First-principles data

Al3AsSb2 in Imm2
functional: GW (G0W0@PBEsol)
calculated band gap Eg: 1.58 eV

Co3NiSi8 in C2/m
functional: LDA
calculated band gap Eg: 0.00 eV

W4SSe7 in P3m1
functional: HSE06@PBE
calculated band gap Eg: 1.29 eV

Mg3Zn4O7 (magnesium zinc oxide) in Imm2, under +0.75% shear between [010] and [100]
functional: PBEsol
calculated band gap Eg: 1.57 eV

TaNSe in P21/c, +1.6% uniaxial strain along [010], other dimensions held
functional: PBEsol
calculated band gap Eg: 0.00 eV

PbSe (lead selenide) in Cmcm
functional: HSE06@PBE
calculated band gap Eg: 1.24 eV
observed: PbSe (cubic, Fm-3m): band gap 0.28 eV (direct)

cubic BaTiO3 in Pm-3m, started as Pmmm
functional: PBEsol
calculated band gap Eg: 1.80 eV
observed: band gap 3.41 eV (thermal gap from high-temperature equilibrium conductivity (above 600 C), conductivity minimum vs PO2)

Zn4Hg2Se3Te3 in P3m1
functional: r2SCAN
calculated band gap Eg: 0.00 eV